First-principles data

- Y3Au7Ga4 (space group C2/m): r2SCAN hyperbolic spectral bandwidth Δ(ħω) 0.00 eV, average interband ε₂ between 800 and 2500 nm 43
- Ag8ZnGa6 (space group R-3): r2SCAN hyperbolic spectral bandwidth Δ(ħω) 0.00 eV, average interband ε₂ between 800 and 2500 nm 65
- YPbSn (space group Cmcm): r2SCAN hyperbolic spectral bandwidth Δ(ħω) 0.00 eV, average interband ε₂ between 800 and 2500 nm 39
- Li4Hg4In3 (space group P2/m): r2SCAN hyperbolic spectral bandwidth Δ(ħω) 0.00 eV, average interband ε₂ between 800 and 2500 nm 59
- Rb2Pd3P2 (space group C2): r²SCAN+rVV10 hyperbolic spectral bandwidth Δ(ħω) 0.41 eV, average interband ε₂ between 800 and 2500 nm 12
- InGa4Sn (space group P6/mmm): r2SCAN hyperbolic spectral bandwidth Δ(ħω) 0.00 eV, average interband ε₂ between 800 and 2500 nm 56
- ScMgIr2 (space group P4/mmm): r2SCAN hyperbolic spectral bandwidth Δ(ħω) 0.00 eV, average interband ε₂ between 800 and 2500 nm 14
- La3MgP2N6 (space group P-3m1): r2SCAN hyperbolic spectral bandwidth Δ(ħω) 0.48 eV, average interband ε₂ between 800 and 2500 nm 4.1
- La3Ag2Ga3 (space group Cmcm): r2SCAN hyperbolic spectral bandwidth Δ(ħω) 0.00 eV, average interband ε₂ between 800 and 2500 nm 35
- Sc6PS4 (space group Cmcm): r2SCAN hyperbolic spectral bandwidth Δ(ħω) 0.00 eV, average interband ε₂ between 800 and 2500 nm 34
- VPd3 (space group P6_3/mmc): r2SCAN hyperbolic spectral bandwidth Δ(ħω) 0.00 eV, average interband ε₂ between 800 and 2500 nm 52
- RhPtZn4 (space group C2/m): r2SCAN hyperbolic spectral bandwidth Δ(ħω) 0.00 eV, average interband ε₂ between 800 and 2500 nm 19